Calculated properties

According to r2SCAN with HSE06 band edges, zirconium at the bismuth position in CsBiF6 in R-3 has a N_unpaired (q = +1) of 0.00, a N_unpaired (q = 0) of 1 and a N_unpaired (q = -1) of 0.00.

According to r2SCAN+rVV10 with HSE06 band edges, interstitial Ru in zinc-blende GaSb in F-43m has a N_unpaired (q = +1) of 1, a N_unpaired (q = -1) of 1 and a N_unpaired (q = -2) of 0.00.

According to r2SCAN with HSE06 band edges, an oxygen interstitial in Ba2Mg(BO3)2 in R-3m (remark: further charges may be stable) has a N_unpaired (q = 0) of 0.00, a N_unpaired (q = -1) of 1 and a N_unpaired (q = -2) of 0.00.

At the r2SCAN with HSE06 band edges level, barium at the cesium position in CsK2Ho(PO4)2 in P-3m1 shows a N_unpaired (q = +1) of 0.00, a N_unpaired (q = 0) of 1 and a N_unpaired (q = -1) of 0.00.

According to r2SCAN with HSE06 band edges, nitrogen at the oxygen position in BiGaTeO6 in P312 (remark: further charges may be stable) has a N_unpaired (q = 0) of 1 and a N_unpaired (q = -1) of 0.00.

At the r2SCAN with HSE06 band edges level, F on O's site in Cu2HgO4 in I41/a shows a N_unpaired (q = +1) of 0.00 and a N_unpaired (q = 0) of 1.

At the r2SCAN with HSE06 band edges level, a silver antisite on the gallium site in Ag2GaBO4 in I-4 (remark: further charges may be stable) shows a N_unpaired (q = 0) of 2 and a N_unpaired (q = -1) of 1.

At the r2SCAN with HSE06 band edges level, Ca vacancy in Ca3Ti2O7 in Cmc21 (site 8b at 0.19 0.24 0.08) shows a N_unpaired (q = +3) of 1, a N_unpaired (q = +2) of 0.00, a N_unpaired (q = +1) of 1, a N_unpaired (q = 0) of 0.00 and a N_unpaired (q = -2) of 0.00.